First-principles data

| formula | system | functional | d_NN(Au–P) at q = -1 [Å] | gold displacement from the lattice site in the -1 charge state [Å] |
|---|---|---|---|---|
| c-BP | gold-on-boron substitution | HSE06 hybrid DFT | 2.22 | 0.12 |